Calculated properties

Fe8Ni (C2/m), (111) surface by r²SCAN -> specific surface energy 2.7 J/m^2
stannite-type SnMgCu₂S₄ by r²SCAN -> bulk modulus K 71 GPa
ordered Cd₀.₂Zn₀.₈O (I4̄m2) by r²SCAN -> volumetric mass density 5.97 g/cm^3, energy relative to competing phases 37 meV per atom, atomization energy per atom 3.61 eV per atom
AlZn₃Zr₂ (Pmm2) by r²SCAN+rVV10 -> E_form -0.4 eV per atom
ZnPbB₂O₅ (C2), neutral vacant O site (Va(O)) by r²SCAN+rVV10 -> vacancy-induced change in total magnetic moment 0.00 Bohr magnetons
HgAg₂SiSe₄ (I4̄2m) by DD-r²SCANH with spin-orbit coupling -> smallest vertical gap relative to the band gap Eg, both from DD-r2SCANH 0.01 eV
InGaGeS (I212121) by HSE06 -> calculated minimum direct band gap 0.94 eV, calculated band gap including spin-orbit coupling 0.87 eV
Sc2MgGa2 (P4/mbm) by r²SCAN -> magnetization M 0.0 Bohr magnetons per atom
NiGeB₂O₆ (R3̄) by r²SCAN+U (on a learned potential's structures, which DFT didn't relax again where its forces were small, with any size correction from that potential's own relaxations) -> 3D percolation barrier for vacancy-mediated O migration 1.34 eV
TlSb (C2/m) by r²SCAN+rVV10 -> modulus of rigidity (G) 11 GPa, elastic modulus (E) 29 GPa
Ta₂Ti₂C₃ (C2/m) by r²SCAN -> modulus of rigidity (G) 149 GPa, elastic modulus (E) 368 GPa
PtSnSi (R-3m) by r²SCAN -> bulk modulus K 87 GPa
NaTbO2 (I41/amd), (100) surface by r²SCAN (remark: 4f levels left out) -> ionization potential (IP) 4.6 eV
AuCdCsS₂ (Cmme), neutral vacant Cd site (Va(Cd)) by r²SCAN -> vacancy-induced change in total magnetic moment 0.00 Bohr magnetons
Au₆Rb₄Se₃S₂ (P31m) by r²SCAN+rVV10 -> E_form -0.7 eV per atom
Pb3TeO6 (C2/c) by r²SCAN+rVV10 -> E_form -1.3 eV per atom
Sr4Ti3O10 (I4/mmm) by HSE06 (on a learned potential's structures, which DFT didn't relax again where its forces were small, with any size correction from that potential's own relaxations, and in HSE06's lattice) -> Em (H_i, 3D, HSE06) 0.884 eV
zinc-blende Ge₀.₅Si₀.₅ by G0W0@r²SCAN (with r²SCAN's spin-orbit coupling added) -> calculated smallest direct gap from G0W0 with spin-orbit coupling 2.56 eV, calculated difference between the direct and fundamental band gaps (G0W0+SOC) 1.36 eV
Bi₂SeS₂ (Pnma), (100) facet by r²SCAN+rVV10 -> specific surface energy 0.3 J/m^2
Sn₂Rh₂Ba (I4/mmm) by GGA-PBEsol -> bulk modulus K 74 GPa
Sn₅Y₁₂S₂₈ (P1), (001) facet by r²SCAN+rVV10 (remark: may be polar) -> specific surface energy 0.8 J/m^2
Pb4ZrTi3O12 (I4mm) by r²SCAN -> cell volume per atom 13 Å³ per atom
Bi₃SbTe₆ (P2₁/m) by HSE06+D3 -> calculated bandgap 0.9 eV
U2RhSi3 (P6/mmm) by r²SCAN -> max. atomic moment 2.33 Bohr magnetons, saturation magnetisation μ_0M_s 0.00 T, magnitude of the spin polarization at the Fermi level 0.00 %, energy advantage of parallel spin alignment over the best alternative arrangement -64 meV per magnetic atom